PET-OMat-S (machine-learned potential) predicts that the zirconium gallium germanide Zr5GaGe2 [I4/mcm] has a bulk modulus B of 113 GPa.
SevenNet-l3i5 (machine-learned potential) gives ordered Mg0.25Zn0.75S0.5Se0.5 [R3m] an elastic modulus C44 of 17.11 GPa, a Hill-averaged Poisson ratio of 0.341, a polycrystalline longitudinal sound velocity of 4.669 km s⁻¹, a speed of sound (shear waves, polycrystal) of 2.291 km s⁻¹ and a θ_D from the mean sound velocity of 270.8 K.
rev-vdW-DF2 gives the lanthanum platinum silicide LaPtSi2 [Cmcm] a DOS within ~0.2 eV of E_F of 0.450 states/eV per atom.
LDA predicts that the cerium silver antimonide CeAg3Sb2 [P-3m1] has a maximum spin magnetic moment on a single atom of 0.816 μB.